Computed values

Within HSE06+D3, BiSeBr [P21/m] (on the lattice of BiTeBr) is found to have a theoretical band gap of 1.94 eV. Measurements on unstrained BiSeBr (Pnma) find an optical gap of 1.54 eV (light polarised E perpendicular to c). Ti6O [P-31m] (-2% biaxial strain in the (11-20) plane) was studied in PBEsol, where its density of states within about 0.2 eV of the Fermi level equals 0.762 states/eV per atom, its energy relative to the unstrained cell equals 9.349 meV/atom and its mean in-plane stress, positive in tension equals -5.149 GPa. CaNiC2 [Amm2] was studied in PET-OMAD-S (machine-learned potential), where its shear modulus (Hill average) equals 74.22 GPa, its Young's modulus (Hill average) equals 185.3 GPa, its Poisson's ratio (Hill average) equals 0.248, its longitudinal speed of sound in a polycrystal equals 7.298 km/s, its transverse speed of sound in a polycrystal equals 4.224 km/s and its elastic Debye temperature equals 605.4 K. Within PBEsol+SOC, Nb3CoAl3Ga2 [P-62m] is found to have a density of states within about 0.2 eV of the Fermi level of 0.912 states/eV per atom, a largest spin moment on one atom of 0.412 μB and a largest orbital moment on one atom, in size of 0.018 μB.